DFT results

- InAlN2 (P3m1), (11-20) surface plane, 6.7 Å film: GGA-PBE γ_surf 1.32 J/m^2
- Rb3Bi (P63/mmc): PET-OMat-S (machine-learned potential) average volume per atom 54.0 Å3/atom